Simulation summary

wurtzite boron monophosphide, (10-10)-plane biaxial strain: +1.5%, cell clamped out of plane / PBEsol+D3(BJ) / strain energy E_s 7.264 meV atom⁻¹ / half-trace of the in-plane stress tensor (compression negative) 6.546 GPa
In3BSbPAs2 (Cm) / PET-MAD-S 1.6 (machine-learned potential) / bulk modulus K 61 GPa